MgZnSc4Se8 (F-43m)
functional: HSE06
remark: doubtful: it includes the strain energy of another functional's geometry
alloy formation enthalpy from the Fd-3m parent compounds MgSc2Se4 and ZnSc2Se4: 1.313 meV per atom